Calculated properties

HSE12s gives Co4KRbSe4 in Cmmm, No. 65 (remark: doubtful) an energy of mixing from RbCo2Se2 and KCo2Se2 in the I4/mmm structure of 1.461 meV/atom.